Calculated properties

r2SCAN with HSE06 band edges predicts that the H_i defect in LiNbO3-type MgTiO3 (in the growth limit that most favours this defect) has a charge-state +1 formation energy (E_F at the VB maximum) of -2.16 eV, a charge-state 0 formation energy (E_F at the VB maximum) of 2.05 eV and a charge-state -1 formation energy (E_F at the VB maximum) of 6.69 eV.

r2SCAN+rVV10 gives a C10H18Cu2N4O10(01-1) slab [#2] (H termination above H, half a layer of H and N, from the bulk band edges) an electron affinity χ of 3.3 eV.

r2SCAN+rVV10 with HSE06 band edges predicts that the V_B defect in B1 P1 S4 [#23] (in the growth limit that most favours this defect) has a charge-state +1 formation energy (E_F at the VB maximum) of 1.47 eV, a charge-state 0 formation energy (E_F at the VB maximum) of 2.12 eV, a charge-state -1 formation energy (E_F at the VB maximum) of 2.86 eV, a charge-state -2 formation energy (E_F at the VB maximum) of 5.76 eV and a charge-state -3 formation energy (E_F at the VB maximum) of 8.96 eV.

r2SCAN+rVV10 with HSE06 band edges gives the Ga_Ge defect in ordered GeTe0.5Se0.5 [#6] (1a position with (x, y, z) = (0, 0, 0)) an acceptor level (0/-) above E_v of 0.00 eV and an acceptor level (0/-) below E_c of 0.20 eV.